* CH3C(CH)CC(CH)CH3* → CH3C(C)CC(CH)CH3* + H* on Ru(10-11): optB88-vdW//rev-vdW-DF2 (remark: not checked against measurements) ΔEr (each adsorbed species calculated separately) -0.24 eV